DFT results

## CuKCl2, slab model of the (11-20) surface, ca. 10 Å thick, in the ordered crystal's own setting
PBEsol results
unit-cell edge length a: 7.500 Å
b lattice parameter: 8.379 Å
average nearest-neighbor distance ⟨dNN⟩: 2.318 Å
height difference Δz between the highest and lowest atoms: 7.354 Å